DFT results

Boltzmann equation in r2SCAN run on ZnCdSeS in R3m finished: ratio of coherence conductivity κ_c to total lattice thermal conductivity κ_L at room temperature (BTE with the r2SCAN functional) = 0.76 %, κ_L,max/κ_L,min at room temperature (r2SCAN, BTE) = 1.11, κ_lat along the lowest-conductivity axis (T = 300 K, BTE, r²SCAN) = 9.57 W/(m·K), ⟨Γ/ω⟩ (phonon BTE, r2SCAN, 300 K) = 1.13 %, average lattice thermal conductivity at room temperature (r2SCAN) = 10.29 W/(m·K)
Boltzmann equation in r2SCAN+rVV10 run on InCu₃Te₄ in P4̄m2 finished: ratio of coherence conductivity κ_c to total lattice thermal conductivity κ_L at room temperature (BTE with the r2SCAN functional) = 1.08 %, ⟨Γ/ω⟩ (phonon BTE, r2SCAN, 300 K) = 1.41 %
Boltzmann equation in r2SCAN run on Be₃CdS₄ in R3m finished: ratio of coherence conductivity κ_c to total lattice thermal conductivity κ_L at room temperature (BTE with the r2SCAN functional) = 1.00 %, κ_L,max/κ_L,min at room temperature (r2SCAN, BTE) = 2.38, κ_lat along the lowest-conductivity axis (T = 300 K, BTE, r²SCAN) = 8.56 W/(m·K), ⟨Γ/ω⟩ (phonon BTE, r2SCAN, 300 K) = 1.00 %, average lattice thermal conductivity at room temperature (r2SCAN) = 16.4 W/(m·K)
Boltzmann equation in r2SCAN run on inverse spinel dizinc stannate in Imma finished: ratio of coherence conductivity κ_c to total lattice thermal conductivity κ_L at room temperature (BTE with the r2SCAN functional) = 3.25 %, maximum-to-minimum directional phonon thermal conductivity ratio at room temperature from the r²SCAN functional = 1.31, smallest principal value of the lattice thermal conductivity tensor at room temperature calculated with the r²SCAN functional = 11.42 W/(m·K), mean fractional phonon linewidth ⟨Γ/ω⟩ at room temperature from r²SCAN = 2.2 %, average lattice thermal conductivity at room temperature from the Boltzmann transport equation with r2SCAN = 12.81 W/(m·K)
Boltzmann equation in r2SCAN+rVV10 run on GeSiTe₃ in P3̄1m finished: ratio of coherence conductivity κ_c to total lattice thermal conductivity κ_L at room temperature (BTE with the r2SCAN functional) = 5.00 %
Boltzmann equation in r2SCAN+rVV10 run on Cd₄MgSe₅ in I4̄ finished: ratio of coherence conductivity κ_c to total lattice thermal conductivity κ_L at room temperature (BTE with the r2SCAN functional) = 2.55 %, κ_L,max/κ_L,min at room temperature (r2SCAN, BTE) = 1.19, κ_lat along the lowest-conductivity axis (T = 300 K, BTE, r²SCAN) = 3.78 W/(m·K), ⟨Γ/ω⟩ (phonon BTE, r2SCAN, 300 K) = 2.10 %, average lattice thermal conductivity at room temperature from the Boltzmann transport equation with r2SCAN = 4.26 W/(m·K)
Boltzmann equation in r2SCAN run on Cu2CdSiS4 in Pmn21 finished: ratio of coherence conductivity κ_c to total lattice thermal conductivity κ_L at room temperature (BTE with the r2SCAN functional) = 3.34 %, κ_L,max/κ_L,min at room temperature (r2SCAN, BTE) = 1.29, κ_lat along the lowest-conductivity axis (T = 300 K, BTE, r²SCAN) = 3.36 W/(m·K), mean fractional phonon linewidth ⟨Γ/ω⟩ at room temperature from r²SCAN = 3.0 %, average lattice thermal conductivity at room temperature (r2SCAN) = 4.01 W/(m·K)
Boltzmann equation in r2SCAN run on CaF2 in Fm-3m finished: ratio of coherence conductivity κ_c to total lattice thermal conductivity κ_L at room temperature (BTE with the r2SCAN functional) = 5.00 %, κ_L,max/κ_L,min at room temperature (r2SCAN, BTE) = 1.00, κ_lat along the lowest-conductivity axis (T = 300 K, BTE, r²SCAN) = 10.93 W/(m·K), ⟨Γ/ω⟩ (phonon BTE, r2SCAN, 300 K) = 2.60 %, average lattice thermal conductivity at room temperature from the Boltzmann transport equation with r2SCAN = 10.93 W/(m·K), average lattice thermal conductivity at room temperature for a grain size of 20 nm (r2SCAN) = 6.5 W/(m·K); vs measured: thermal conductivity 10 W/(m K) (300 K)